First-principles data

amorphous oxide with a metal composition of In:Ga:Zn = 4:1:1, O atom (bonded to 3 In at 2.00 to 2.19 Å), defect-free, melt-quenched sample 3
functional: HSE06 on r²SCAN geometries
remark: such values missed their lab check; a learned potential made the glass
quadrupole coupling C_Q of ¹⁷O: 4.98 MHz

Ni(CO)4 adsorbed on Ni/Si-terminated NiSi(111) precovered with 2.6 Si per nm², 1.16 nm² cell
functional: optB88-vdW//rev-vdW-DF2
remark: the same calculation in rev-vdW-DF2 missed its lab check on clean surfaces
adsorption energy (negative if bound): -0.52 eV